Calculated properties

[SevenNet-l3i5 (machine-learned potential)] ScGe₂TaO₆ (No. 225), at 8 GPa: V/N = 12.4 Å³ per atom
[PET-OMAD-S (machine-learned potential)] RuCuAl₄ intermetallic (No. 123): V/N = 16.3 Å³ per atom